Computed values

Q: What does HSE06 hybrid DFT give for GdPt2Sn2Y (R3m, rhombohedral)?
A: The magnetic moment is 1.32 μB/atom.